Computed values

Cl7 K1 Na2 in I4/mmm was studied in r2SCAN+rVV10, where its volume per atom equals 30.3 Å³/atom.